First-principles data

Sc4NiPt2Ag (R-3m)
functional: r2SCAN
hyperbolic bandwidth: 0.00 eV
mean interband ε″ (800–2500 nm): 26